[HSE06 ΔSCF on r2SCAN+rVV10 geometries] bare amorphous InGaZnO4, C atom (in CHO2; bonded to H and 2 O) of reacted HCOOH (split into CHO2 (on In and Zn) and H (on O)), coverage 0.86 per nm² (remark: its lab check passed, but had no case like this; one small patch, and a learned potential made the glass; other products may be lower; less sure, as electrons probably drifted into a level that the hole pulls down): C 1s core ionization energy (relative to the vacuum level of the surface with no adsorbate, calibrated using one experimental peak) = 295.10 eV
[HSE06-D3(BJ)//r2SCAN+rVV10] a-SiO₂ surface, OH coverage 4.1 nm⁻², reaction O-SiHCl2* + H2O → O-SiHCl(OH)* + HCl (co-reactant's ligand exchange; following O-H* + SiHCl3 → O-SiHCl2* + HCl; the grafted Si is bonded to one O of the surface), lateral cell area of 1.45 nm² (remark: not checked against measurements; one patch of a glass that a learned potential made): ΔE_ads before reaction (negative if bound) = -0.54 eV, energy of the separated products relative to the separated reactants = -0.18 eV, reaction energy ΔE, separated reactants → separated products, at the most favorable site found = -0.20 eV, reaction energy to the adsorbed product state, referenced to the separated reactants, before desorption = -0.58 eV, desorption energy of the gaseous product = 0.40 eV